Computed values

electron-impact ion-pair formation from gas-phase GeH(OH) giving Ge(OH)⁺ and H⁻; r²SCAN-D4//ωB97X-D3(BJ) (remark: not checked against measurements); reaction threshold energy from thermochemistry at 0 K 9.09 eV
iridium oxide (IrO2) (space group P42/mnm), interstitial F, at 1 bar F2, assuming no compound formation; PBEsol on rescaled r²SCAN geometries (remark: not checked against measurements); log₁₀ solubility of F (F/host atomic ratio) at 100 °C -29.7; log₁₀ solubility of F (F/host atomic ratio) at 400 °C -18.4; log₁₀ solubility of F (F/host atomic ratio) at 800 °C -13.2